Calculated properties

At the r²SCAN+rVV10 level, Cu₃Sn(021) [Pmmn] deposited on GdInO₃(11-20) [P6₃cm] (remark: this method failed a lab check: work of separation) shows a work of separation W_sep of 1.13 J m⁻². According to r²SCAN+rVV10, R-3c RhF3(01-12) on R-3c TeO3(01-12) has a work of separation W_sep of 2.78 J m⁻², a shortest film–substrate distance of 1.96 Å and an interface dipole (ID) of -0.212 eV.